[r2SCAN with HSE06's shift] a-Al2O3-SiO2-B2O3 (molar ratio 51.6:36.1:12.3) (remark: a learned potential made the glass): calculated band gap energy by the Tauc method = 6.135 eV, index of refraction at 633 nm = 1.595